SrMgSi2P4 (I-4) / r2SCAN meta-GGA / absolute value of eQV_zz/h at the magnesium nucleus 11.8 MHz / highest Mg NQR frequency 3.54 MHz / V$_{zz}$ at the P nucleus -6.99 ×10²¹ V/m² / η$_{Q}$(P) 0.66
orthorhombic Ag2 As1 Bi1 Na4 (Amm2, orthorhombic) / r2SCAN meta-GGA / E above hull 10 meV atom⁻¹ / cohesive energy (E$_{coh}$) 2.31 eV atom⁻¹ / mass density 4.90 g cm⁻³ / DFT+SOC formation energy -0.401 eV atom⁻¹
orthorhombic Cs1 F6 Mg1 Mo1 (Imma, orthorhombic) / r2SCAN+U / electron band mass 1.60 m_0
triclinic F8 Ir1 Na2 Pd1 (P$\bar{1}$, triclinic) / r2SCAN shifted to the HSE06 gap / theoretical optical absorption onset relative to E$_{g}$ 0.07 eV / direct optical absorption onset E$_{onset}$ at 10 μm⁻¹ 3.87 eV / direct absorption coefficient at 589 nm 0.00 per μm / ideal solar cell efficiency for a 0.5 μm thick absorber with direct absorption only 10.0 %
monoclinic Bi4 P6 Se18 (P2$_{1}$/c, monoclinic) / r2SCAN+rVV10 shifted to the HSE06 gap / RI (long-wavelength limit) 3.07 / optical dielectric constant 9.41 / n(589 nm) 3.63 / birefringence Δn at long wavelengths 0.233 / optical birefringence at 589 nm 0.378 / direct optical absorption onset E$_{onset}$ at 1 μm⁻¹ 2.20 eV
trigonal Au2 Ba1 Ca1 In2 (P$\bar{3}$m1, trigonal) / r2SCAN meta-GGA / stiffness matrix element C$_{11}$ 94.9 GPa / stiffness matrix element C$_{12}$ 53.2 GPa / stiffness matrix element C$_{13}$ 29.4 GPa / stiffness matrix element C$_{33}$ 53.5 GPa / stiffness matrix element C$_{44}$ 10.4 GPa / stiffness matrix element C$_{14}$ 1.2 GPa
tetragonal Ag5 In1 Zn1 (P4/mmm, tetragonal) / r2SCAN meta-GGA / number of electrons in occupied 4d states per Ag atom 9.8 / centroid of the occupied Ag 4d PDOS (E$_{F}$ = 0) -5.02 eV / number of electrons in occupied 3d states per Zn atom 10 / centroid of the occupied Zn 3d PDOS (E$_{F}$ = 0) -7.71 eV / number of electrons in occupied 5s states per In atom 1.5 / centroid of the occupied In 5s PDOS (E$_{F}$ = 0) -5.82 eV
K4HCl3 (Cmmm) / r2SCAN+rVV10 / average Bader charge of K 0.83 e / average Bader charge of H -0.79 e / average Bader charge of Cl -0.85 e
orthorhombic Sn1 Y2 Zn2 (Cmmm, orthorhombic) / r2SCAN meta-GGA / number of electrons in occupied 5p states per Sn atom 3.2 / centroid of the occupied Sn 5p PDOS (E$_{F}$ = 0) -2.44 eV
monoclinic Cl1 I5 In5 (C2/m, monoclinic) / r2SCAN+rVV10 / electronic density of states N(E$_{F}$) with SO coupling 0.26 per eV per atom
MnH2I2 (C2/m) / r2SCAN+U+rVV10 shifted to the HSE06 gap / RI (long-wavelength limit) 1.94 / optical dielectric constant 3.77 / n(589 nm) 2.00 / birefringence Δn at long wavelengths 0.090 / optical birefringence at 589 nm 0.107 / Abbe number V$_{d}$ 22
triclinic As6 Ba2 O11 (P1, triclinic) / r2SCAN shifted to the HSE06 gap / direct optical absorption onset E$_{onset}$ at 1 μm⁻¹ 4.62 eV / theoretical optical absorption onset relative to E$_{g}$ 0.12 eV / direct optical absorption onset E$_{onset}$ at 10 μm⁻¹ 4.87 eV / direct absorption coefficient at 589 nm 0.00 per μm / ideal solar cell efficiency for a 0.5 μm thick absorber with direct absorption only 0.0 %